When the Cu_2 cluster on H-terminated Si0.5Ge0.5(100)-(2×1) (one H per dimer atom) (unreacted with the surface) is calculated with rev-vdW-DF2 (remark: the same calculation in r2SCAN+rVV10 missed its lab check; an atom lies within the surface; rests on an intact structure that is metastable against reacting with the surface), the energy of the heaped or upright form less the flat-lying form is 0.35 eV. We ran HSE06 on a nitrogen vacancy in w-aluminium nitride (charge -2, spin 1/2, about Cs symmetry, nucleus: Al with 3 N at 1.95 to 1.96 Å, 2.69 Å from the atom with the most spin, mean of 2 alike) (remark: the sign means little, as η is near 1) and found that its ²⁷Al quadrupolar coupling constant is -6.40 MHz and its EFG asymmetry parameter η is 0.93. When the (30-31) twin boundary in WC-type WC is calculated with RPBE (remark: not checked against measurements), the GB energy is 3.078 J/m2. When the band of the Si-Cl stretch of Cl bonded to Si (mixed with the motion of the slab's own bonds; one mode per cell) at the reacting site before the step Cl* + H* → HCl(g) (at the two atoms of one dimer (Si-Cl and Ge-H)) on otherwise clean Si(001)-(2×1) surface (cell area 2.4 nm²) is calculated with rev-vdW-DF2 (remark: not checked against measurements), the infrared band strength per cell for out-of-plane polarisation is 22 km/mol. We ran HSE06 on Cd on W's site in 2H-WSe2 (P63/mmc) and found that its nearest-neighbour distance dNN of Cd (neighbour: Se), charge 0 is 2.68 Å, its displacement of Cd from the lattice site in charge state 0 is 0.17 Å, its nearest-neighbour distance dNN of Cd (neighbour: Se), charge -1 is 2.67 Å and its displacement of Cd from the lattice site in charge state -1 is 0.11 Å. We ran LDA on polar o-HfO2 co-doped on the cation sublattice with Y (6.25%) and Ta (6.25%) (fully relaxed, one Hf28Y2Ta2O64 special quasirandom structure (SQS), single-domain, x_1 along the long axis and x_3 along P, with P referenced to fluorite) (remark: not checked against measurements) and found that its piezoelectric coefficient d33 is -2.7 pm/V, its piezoelectric coefficient d31 is -1.5 pm/V, its piezoelectric coefficient d32 is -1.8 pm/V, its piezoelectric coefficient d15 is -1.5 pm/V, its piezoelectric coefficient d24 is 7.9 pm/V and its thin-film piezoelectric coefficient d33,f along c, substrate-clamped is -3.84 pm/V. When bulk SnO2 (P42/mnm) in which Se substitutes for 2.08 mol% of the O (dopant density 1.1×10²¹ cm⁻³) (periodic array of neutral dopants, at the undoped r2SCAN lattice, site symmetry m, no spin-orbit coupling) is calculated with HSE06 on r2SCAN geometries (remark: not checked against measurements; another form is close in energy, and other methods may prefer it; other states lie between the host-like edges), the calculated Eg between filled and empty bands (doped supercell, sampled k-points) is 2.025 eV. We ran transition-state theory with Eckart tunneling on ωB97M-V//ωB97X-D3(BJ) on the gas-phase silylation HfCl4 + SiHCl3 → Hf(SiCl3)Cl3 + HCl (remark: not checked against measurements) and found that its log10 of the reaction efficiency k/k_coll at 100 °C in the high-pressure limit is -32.9, its log10 of the reaction efficiency k/k_coll at 200 °C in the high-pressure limit is -27.0, its log10 of the reaction efficiency k/k_coll at 300 °C in the high-pressure limit is -23.1 and its log10 of the reaction efficiency k/k_coll at 400 °C in the high-pressure limit is -20.4. When H3O⁺-assisted hydrolysis of SiF3–CH3 (a cluster mimicking low-k organosilica) at the Si–C bond in water (2 additional explicit H₂O, etchant at 1 mol L⁻¹, associative reaction path) is calculated with ωB97M-V/C-PCM//B3LYP-D4 (remark: this method missed its lab check; probably too high, as the hydronium must stay beside the bond), the Gibbs free energy of the reactant complex relative to the separated reactants at 25 °C is 44.2 kJ mol⁻¹, the Gibbs free energy of the intermediate (adduct) relative to the separated reactants at 25 °C is 78.1 kJ mol⁻¹, the Gibbs energy of the second transition state relative to the separated reactants (Si-O forms, Si-C breaks and 2 H transfers, 25 °C) is 198.3 kJ/mol and the G(product complex) − G(separated reactants) at 25 °C is -7.8 kJ mol⁻¹. We ran r²SCAN on interstitial F in amorphous In-Ga-Zn oxide (In:Ga:Zn = 4:1:1) (charge -1, as a fluoride ion, with F bonded to In at 2.16 Å, In at 2.26 Å, In at 2.38 Å) (remark: a learned potential made the glass) and found that its highest defect-mode frequency in the harmonic, fixed-host approximation is 382 cm-1 and its Bader effective charge of that F is -0.81 e. When Zn/Ir(111) adlayer system with atomic Zn (surface cell area 1.03 nm²) is calculated with rev-vdW-DF2 (remark: lies above a mixture of thinner and denser layers in rev-vdW-DF2), the eΦ at an adsorbate coverage of 3.9 per nm² is 4.73 eV, the mean atoms-in-molecules (Bader) net charge per adsorbate at 3.9 per square nanometre is 0.29 e, the eΦ at an adsorbate coverage of 5.8 per nm² is 4.55 eV, the mean atoms-in-molecules (Bader) net charge per adsorbate at 5.8 per square nanometre is 0.28 e, the eΦ at an adsorbate coverage of 7.8 per nm² is 4.66 eV and the mean atoms-in-molecules (Bader) net charge per adsorbate at 7.8 per square nanometre is 0.24 e. We ran transition-state theory on optB88-vdW//r2SCAN+rVV10 on the reaction F* + aniline → NHPh* + HF on amorphous HfO2 with 6.7 F per nm² (1.19 nm² cell, gas at 10 Pa) (remark: r2SCAN+rVV10 missed its lab check on sticking probabilities; one patch of a glass that a learned potential made; the slab has a lower form) and found that its log10 of the reverse rate constant in s⁻¹ at 250 °C is 6.2 and its log10 of the reaction probability at 250 °C is -13.2. When bulk Ge (Fd-3m) containing Sb_Ge defects at a site fraction of 1.56% (6.8×10²⁰ cm⁻³) (neutral dopants in a periodic supercell, undoped r2SCAN lattice parameters, without SOC, CBM taken at L) is calculated with HSE06 on r2SCAN geometries (remark: not checked against measurements), the cell volume times rms matrix element of the dopant potential between conduction states separated by 0.96 Å⁻¹ and lying 0.02 eV from the band edge is 6 eV Å³. We ran HSE06-D3(BJ)//r2SCAN+rVV10 on the reaction OH* + EtSH → SEt* + H2O (surface group's replacement) on hydroxylated MgO(111), with 13.1 bridging OH per nm² (0.91 nm² cell) (remark: not checked against measurements; the product isn't quite the equation's) and found that its energy change on going from the separated reactants to the separated products is 0.49 eV. When dissociative electron attachment to gas-phase RuClBr2 yielding Cl⁻ and RuBr2 is calculated with B2GP-PLYP-D3(BJ)//ωB97X-D3(BJ) (remark: not checked against measurements), the 0 K thermochemical threshold energy is -0.93 eV. We ran scalar-relativistic r2SCAN on an isolated pair of neutral Li and Re atoms (lowest electronic state found, spin-unrestricted) (remark: spin-contaminated, so the true ground state's may differ) and found that its number of spin-up minus spin-down electrons with the atoms 0.3 Å apart is 0.00, its number of spin-up minus spin-down electrons with the atoms 0.35 Å apart is 0.00, its number of spin-up minus spin-down electrons with the atoms 0.4 Å apart is 0.00, its number of spin-up minus spin-down electrons with the atoms 0.45 Å apart is 0.00, its number of spin-up minus spin-down electrons with the atoms 0.7 Å apart is 0.00 and its number of spin-up minus spin-down electrons with the atoms 0.8 Å apart is 0.00.